Simulation summary

Q: What does r2SCAN give for VWIrCu [Pmmm]?
A: The ρ is 14.97 g/cm3, the mean nearest-neighbour (NN) spacing is 2.639 Å, the lattice parameter along the a axis is 3.712 Å, the unit cell dimension b is 3.752 Å, the c-axis lattice parameter is 3.906 Å and the mean bond length between the Cu site and its 12 nearest neighbours is 2.680 Å.